DFT results

RPBE gives the Si surface vacancy on MnP-structured IrSi(011) with Si termination (unreconstructed surface, lowest-energy termination) (remark: the same calculation in r2SCAN missed its lab check on pure metals' adatoms; the perfect crystal would probably distort at 0 K; a lower path may exist; the crystal distorts easily, so it may depend on the cell; may not be converged with the cell's size) a sum of formation and migration energies for diffusion along [100], stoichiometric composition at 300 °C of 3.35 eV.